BaMgO8Ru2 in I-4, #82; LAK (remark: doubtful: it includes the strain energy of another functional's geometry); energy of mixing from BaRuO4 and MgRuO4 in the I41/a structure 119.4 meV/atom